DFT results

[hybrid DFT (HSE06)] SrCaNI [P-6m2, no. 187]: E_f = -1.2 eV atom⁻¹